Q: What does DFT-HSE06 give for CaGa6Ni in P4/mmm?
A: The average DOS within approximately ±0.2 eV of the Fermi level is 0.249 states/eV per atom.

Task: estimate the HISS+SOC result for HfZr4Zn in P4/mmm.
Answer: average DOS within approximately ±0.2 eV of the Fermi level 0.934 states/eV per atom

Task: estimate the rVV10 result for MgRuPd2 in P4/mmm.
Answer: average DOS within approximately ±0.2 eV of the Fermi level 1.337 states/eV per atom and Fermi-surface average of vF 2.714 10⁵ m/s

Task: estimate the DFT-HSE06 result for Y4LaAl5 in P4/mmm (on the lattice of Y4ScAl5).
Answer: average DOS within approximately ±0.2 eV of the Fermi level 0.244 states/eV per atom

Task: estimate the DFT (LDA) result for Pd4Se in P-42_1c (-3% (001) biaxial strain).
Answer: average DOS within approximately ±0.2 eV of the Fermi level 0.416 states/eV per atom, elastic strain energy 12.29 meV per atom and ⟨σ∥⟩ (tension positive) -3.990 GPa

Q: What does DFT-PBEsol give for Ir2Te in P6_3/mmc?
A: The average DOS within approximately ±0.2 eV of the Fermi level is 0.979 states/eV per atom, the polycrystalline shear modulus in the Voigt-Reuss-Hill approximation is 61.71 GPa, the Hill-averaged Young's modulus is 168.4 GPa, the elastic stiffness c11 is 283.1 GPa, the elastic stiffness c12 is 179.8 GPa and the elastic stiffness c13 is 165.4 GPa.

Task: estimate the DFT-PBEsol result for GaRu3 in Fm-3m.
Answer: average DOS within approximately ±0.2 eV of the Fermi level 0.898 states/eV per atom, Fermi-surface average of vF 2.315 10⁵ m/s, spin polarization near the Fermi level -12.88 % and largest local spin magnetic moment μ_spin 0.923 μB

Q: What does DFT-r2SCAN give for AuIrLa in P-6m2?
A: The average DOS within approximately ±0.2 eV of the Fermi level is 0.967 states/eV per atom, the Fermi-surface average of vF is 2.685 10⁵ m/s, the free-carrier plasma energy averaged over all directions is 3.328 eV, the in-plane Drude plasma frequency is 3.520 eV, the intraband plasma frequency ωp (E ∥ c) is 2.906 eV and the ρ0λ averaged over transport directions is 15.34 10⁻¹⁶ Ω m².

Q: What does DFT-r2SCAN give for Ti2C in P-3m1?
A: The average DOS within approximately ±0.2 eV of the Fermi level is 0.709 states/eV per atom, the Fermi-surface average of vF is 2.688 10⁵ m/s, the free-carrier plasma energy averaged over all directions is 3.520 eV, the in-plane Drude plasma frequency is 3.861 eV, the intraband plasma frequency ωp (E ∥ c) is 2.711 eV and the ρ0λ averaged over transport directions is 14.02 10⁻¹⁶ Ω m².

Q: What does LAK give for CNNbV in P-6m2?
A: The average DOS within approximately ±0.2 eV of the Fermi level is 0.434 states/eV per atom, the spin polarization near the Fermi level is 7.94 % and the largest local spin magnetic moment μ_spin is 0.982 μB.

Q: What does PBEsol+SOC give for CHfV2 in Cmmm (at the lattice parameters of HfTi2C)?
A: The average DOS within approximately ±0.2 eV of the Fermi level is 1.122 states/eV per atom, the largest local spin magnetic moment μ_spin is 0.110 μB and the maximum absolute site-resolved orbital moment m_orb is 0.005 μB.

Q: What does TPSS give for Hf4RhCd in P4/mmm (on the lattice of Hf4RhIn)?
A: The average DOS within approximately ±0.2 eV of the Fermi level is 0.682 states/eV per atom.

Task: estimate the SCAN result for CaMgYWO6 in Cm.
Answer: average DOS within approximately ±0.2 eV of the Fermi level 0.418 states/eV per atom

Task: estimate the DFT-PBEsol result for H2HfSe in Pmn2_1 (ε_[100] = -1%, uniaxial).
Answer: average DOS within approximately ±0.2 eV of the Fermi level 0.010 states/eV per atom, elastic strain energy 0.804 meV per atom and σ (uniaxial, tension positive) -2.244 GPa

Task: estimate the DFT-HSE06 result for Sc2HfN in Immm (-2.4% biaxial strain in the (001) plane).
Answer: average DOS within approximately ±0.2 eV of the Fermi level 0.510 states/eV per atom, Fermi-surface average of vF 3.643 10⁵ m/s, elastic strain energy 21.42 meV per atom and ⟨σ∥⟩ (tension positive) -8.088 GPa

Task: estimate the DFT-r2SCAN result for AlHfPt in P6_3/mmc (at the lattice parameters of TiPtAl).
Answer: average DOS within approximately ±0.2 eV of the Fermi level 0.447 states/eV per atom

Q: What does WC give for AlAsGa3N3 in Pm?
A: The average DOS within approximately ±0.2 eV of the Fermi level is 0.053 states/eV per atom.

Task: estimate the MS1 result for BaC2Fe2 in I4/mmm.
Answer: average DOS within approximately ±0.2 eV of the Fermi level 0.625 states/eV per atom

Task: estimate the SCAN result for Ru2TaTi in Fm-3m.
Answer: average DOS within approximately ±0.2 eV of the Fermi level 0.941 states/eV per atom and Fermi-surface average of vF 3.165 10⁵ m/s

Q: What does optB86b-vdW give for SSbV2 in R3m?
A: The average DOS within approximately ±0.2 eV of the Fermi level is 1.195 states/eV per atom and the Fermi-surface average of vF is 2.306 10⁵ m/s.

Q: What does rMS-RPBEl give for CoIrRh2 in I-4m2?
A: The average DOS within approximately ±0.2 eV of the Fermi level is 0.860 states/eV per atom, the Fermi-surface average of vF is 4.111 10⁵ m/s, the spin polarization near the Fermi level is -13.05 % and the largest local spin magnetic moment μ_spin is 1.990 μB.

Task: estimate the DFT-r2SCAN result for As2EuSb2Sr in Pm.
Answer: average DOS within approximately ±0.2 eV of the Fermi level 0.565 states/eV per atom and largest local spin magnetic moment μ_spin 6.445 μB

Task: estimate the r²SCAN+SOC result for Al3CuPtRu in Amm2.
Answer: average DOS within approximately ±0.2 eV of the Fermi level 0.474 states/eV per atom

Q: What does DFT-r2SCAN give for Au2InY in Fm-3m (at the lattice parameters of ZrAu2In)?
A: The average DOS within approximately ±0.2 eV of the Fermi level is 0.370 states/eV per atom, the free-carrier plasma energy averaged over all directions is 6.509 eV and the ρ0λ averaged over transport directions is 11.39 10⁻¹⁶ Ω m².